Calculated properties

InGaS3 (Cmc2_1), (010) face, outermost layer S, subsurface S and Ga, from the bulk band edges; r²SCAN+rVV10; ionization energy: 6.97 eV
Mg3NF3 (Pm-3m), (100) surface, ending in MgF2 over Mg2NF, from the bulk band edges; r²SCAN; ionization energy: 4.53 eV
Ca4HfN4 (P-1), (01-1) face, outermost layer Ca, subsurface N, from the bulk band edges; HSE06; ionization energy: 2.79 eV
Li2TaNbO6 (R3), (10-10) surface, ending in 2 O over Li2TaNbO2, from the bulk band edges; HSE06; ionization energy: 8.24 eV
Ni2InSbO6 (R3), (11-20) surface, ending in O over O, O and Ni2InSb, from the bulk band edges; HSE06; ionization energy: 8.07 eV
ZrSe3 (Cmcm), (010) face, outermost layer 2 Se, subsurface Zr, from the bulk band edges; HSE06; ionization energy: 5.77 eV
PbSnTe2 (R3m), (10-14) face, outermost layer Te, subsurface Pb, from the bulk band edges; HSE06; ionization energy: 4.03 eV
C14H20CoCuN4O12 (P-1), (100) surface, ending in O over H and HO, from the bulk band edges; r²SCAN+rVV10; ionization energy: 5.26 eV
half-Heusler LiAlSi, (311) face, outermost layer a half layer of Si, subsurface Al, from the bulk band edges; r²SCAN; ionization energy: 4.16 eV
CaGa2O4 (P2_1/c), (100) face, outermost layer O, subsurface Ca, from the bulk band edges; r²SCAN; ionization energy: 6.97 eV
rock-salt ScN, (210) face, outermost layer ScN, subsurface ScN, from the bulk band edges; HSE06; ionization energy: 4.03 eV
ZnAl2Se4 (I-4), (100) face, outermost layer a half layer of Se, subsurface ZnAl2, from the bulk band edges; r²SCAN; ionization energy: 7.11 eV
NaUP3O11 (P2_1/c), (010) face, outermost layer NaO, subsurface 2 O, from the bulk band edges; r²SCAN; ionization energy: 7.56 eV
NbCl4 (C2/m), (100) face, outermost layer Cl, subsurface Cl and 2 Cl, from the bulk band edges; HSE06; ionization energy: 7.10 eV
Ge2O3F2 (P-1), (01-1) surface, ending in F (out of OF2) over half a plane of Ge, OF (out of OF2) and O, from the bulk band edges; HSE06; ionization energy: 9.11 eV
Ca2GeO4 (Pnma), (010) surface, ending in half a plane of Ca over O, from the bulk band edges; HSE06; ionization energy: 6.68 eV
BaCu2Si2O7 (Pnma), (011) face, outermost layer O, subsurface O and Si, from the bulk band edges; HSE06; ionization energy: 7.54 eV
CuAs2 (P2_1/c), (100) face, outermost layer Cu, subsurface As, from the bulk band edges; HSE06; ionization energy: 4.54 eV
Na2NbO2(AsO4) (C2/c), (001) face, outermost layer a half layer of Na, subsurface O, from the bulk band edges; r²SCAN; ionization energy: 7.29 eV
Cu2ZnSiTe2S2 (C2), (001) face, outermost layer a half layer of Zn, subsurface Te, from the bulk band edges; HSE06; ionization energy: 5.57 eV
krieselite (Al2GeO4F2), (110) face, outermost layer a half layer of O, subsurface Al, O, O, GeF2, AlO, AlO, GeF2, O, O, Al and 2 O, from the bulk band edges; r²SCAN; ionization energy: 8.32 eV
LuVO3 (Pnma), (100) face, outermost layer 2 O, subsurface Lu, from the bulk band edges; r²SCAN+U; ionization energy: 4.21 eV
Mg2ZnAs2 (P3m1), (10-10) face, outermost layer a half layer of Mg, subsurface ZnAs, from the bulk band edges; HSE06; ionization energy: 4.23 eV
K4W2OCl10 (I4/mmm), (114) face, outermost layer 2 Cl (out of OCl4), subsurface Cl, WCl2, 4 K, WCl2, Cl and OCl4, from the bulk band edges; r²SCAN+U+rVV10; ionization energy: 5.88 eV